ScNi2Ge in Fm-3m | r²SCAN | ΔH_f -0.5 eV/atom
MgHf2CoNi2Sb2As in P3m1, no. 156 | r²SCAN | bulk modulus B_0 128 GPa
LaCu3O4 in Pm-3n, no. 223, double counting: following, bands: r2scan, kelvin: 600 | r2SCAN+DMFT at 600 K (remark: with mostly assumed scattering) | DMFT power factor in the paramagnetic state at 600 K 0.0 μW/(cm K²) | electronic thermal conductivity κ_e in the paramagnetic state at 600 K from DMFT 10.7 W m⁻¹ K⁻¹
(001)-oriented Cu2Hg3Ga2S2Cl6 surface in C2/c, no. 15 | r²SCAN | surface energy σ 0.1 J/m2
CdAl2S4 in Cmcm, no. 63 | r²SCAN | direction-averaged CLTE at room temperature (full QHA with r2SCAN) 8.4 ppm/°C | degree of cancellation of the positive thermal expansivity contribution by negative-γ phonon modes at room temperature (r2SCAN meta-GGA) 2 %
(310)-oriented PbAl2Te4 surface in I422, no. 97 | r2SCAN+rVV10 | surface energy σ 0.3 J/m2
(NH4)2K10LiZn6RhF28 in P1, no. 1 | HSE | calculated minimum direct band gap 4.64 eV | calculated band gap with SOC 4.55 eV
Rb3TlNd4Te8 in R-3m, no. 166, temperature: 300, mass of: Tl, mass: 114.8 | Boltzmann equation in r2SCAN+rVV10, with Tl's mass set to 114.8 | four-phonon scattering fraction for heat-carrying modes at room temperature from the Boltzmann transport equation with r2SCAN and an altered atomic mass for one element 18.6 % | Λ_50 at room temperature (phonon BTE, r2SCAN, mass of one element changed) 7.4 nm | r2SCAN phonon thermal conductivity in the a direction at room temperature from Boltzmann transport theory with one element's mass artificially altered 1.20 W m⁻¹ K⁻¹ | r2SCAN lattice thermal conductivity κ_lat in the b direction at room temperature from the Boltzmann transport equation with one element's mass altered 1.20 W m⁻¹ K⁻¹ | lattice thermal conductivity along the c axis at room temperature (BTE, r2SCAN, one element's mass modified) 0.98 W m⁻¹ K⁻¹
SrZn2Sb2 in I4/mmm, no. 139 | r2SCAN+rVV10 | net magnetization 0.0 μB/atom
InGeAsSe in R3m, no. 160 | HSE06+D3 | mean atomic volume 25 Å3/atom
Be4GeTe5 in P3m1 | HSEsol | calculated minimum direct band gap 2.19 eV | density ρ 5.39 g/cm3 | ΔE vs. competing phases 42 meV/atom
ZrNb13N in P4/mmm, no. 123 | r²SCAN | ΔH_f -0.3 eV/atom
Li2PdH4 in I4/mmm, no. 139 | r2SCAN+rVV10 | ΔH_f -0.3 eV/atom
ScInO3 in R-3, no. 148 | HSE | ΔH_f -2.6 eV/atom
SrInSn4 in Cmmm, no. 65 | GGA-PBEsol | bulk modulus B_0 42 GPa
VMn2Co3Ge3 in Ima2, no. 46 | r²SCAN | ΔH_f -0.3 eV/atom